Simulation summary

Task: estimate the r2SCAN result for NdRhSb (P-62m, hexagonal).
Answer: volumetric mass density 9.15 g/cc, formation energy with respect to competing phases 67 meV atom⁻¹ and DOS(E_F) 0.52 per eV per atom